First-principles data

Formula & System & Theory & Remark & Result \\
\hline
α-cristobalite SiO$_{2}$(101) with a single-silanol surface concentration of 4.9 × 10¹⁴ cm⁻² & reaction O-AlMeCl* + N2H4 → O-AlCl(NHNH2)* + CH4 (co-reactant's ligand exchange; following O-H* + AlMe2Cl → O-AlMeCl* + CH4; the grafted Al is bonded to one O and one OH of the surface), lateral cell size 1.63 nm² & transition-state theory on r²SCAN+rVV10 & this method missed its lab check on barriers; a lower path may exist & log10 of the rate of crossing the barrier in s⁻¹ (from the gas at 1 Torr, per free site, 300 °C) 1.0; log10 of the rate of crossing the barrier in s⁻¹ (from the gas at 1 Torr, per free site, 400 °C) 1.1; log10 of the rate constant of crossing the barrier in s⁻¹ (from the adsorbed state, 100 °C) -4.6; log10 of the rate constant of crossing the barrier in s⁻¹ (from the adsorbed state, 200 °C) -1.2; log10 of the rate constant of crossing the barrier in s⁻¹ (from the adsorbed state, 300 °C) 1.1; log10 of the rate constant of crossing the barrier in s⁻¹ (from the adsorbed state, 400 °C) 2.6 \\
Ge(111) with one H on each top Ge atom & etch step (*Ge)3GeBr + HCl(g) → (*Ge)2GeBrCl + *GeH (HCl breaking the Ge-Ge back bond), A = 1.25 nm² per surface cell & transition-state theory on HSE06-D3(BJ)//r²SCAN+rVV10 with a ωB97M-V cluster correction & r2SCAN+rVV10 missed its lab check on barriers & log10 of the rate of crossing the barrier in s⁻¹ (from the gas at 1 Torr, per free site, 25 °C) -31.9; log10 of the rate of crossing the barrier in s⁻¹ (from the gas at 1 Torr, per free site, 250 °C) -17.0; log10 of the rate of crossing the barrier in s⁻¹ (from the gas at 1 Torr, per free site, 600 °C) -8.9; log10 of the rate constant of crossing the barrier in s⁻¹ (from the adsorbed state, 25 °C) -25.9; log10 of the rate constant of crossing the barrier in s⁻¹ (from the adsorbed state, 250 °C) -9.7 \\
(0001) face of β-Si$_{3}$N$_{4}$ bearing 6.0 NH$_{2}$ and 6.0 NH per 100 Å² & reaction N-Ti(NH2)(NMe2)2* + NH3 → N-Ti(NH2)2(NMe2)* + HNMe2 (co-reactant's ligand exchange; following N-H* + Ti(NMe2)4 → N-Ti(NMe2)3* + HNMe2 and then N-Ti(NMe2)3* + NH3 → N-Ti(NH2)(NMe2)2* + HNMe2; the grafted Ti is bonded to one NH of the surface), lateral cell size 1.50 nm² & transition-state theory on HSE06-D3(BJ)//r²SCAN+rVV10 & r2SCAN+rVV10 missed its lab check on barriers & log10 of the rate of crossing the barrier in s⁻¹ (from the gas at 1 Torr, per free site, 100 °C) -6.2; log10 of the rate of crossing the barrier in s⁻¹ (from the gas at 1 Torr, per free site, 200 °C) -4.3; log10 of the rate of crossing the barrier in s⁻¹ (from the gas at 1 Torr, per free site, 300 °C) -3.1; log10 of the rate of crossing the barrier in s⁻¹ (from the gas at 1 Torr, per free site, 400 °C) -2.2; log10 of the rate constant of crossing the barrier in s⁻¹ (from the adsorbed state, 100 °C) -0.2; log10 of the rate constant of crossing the barrier in s⁻¹ (from the adsorbed state, 200 °C) 2.4 \\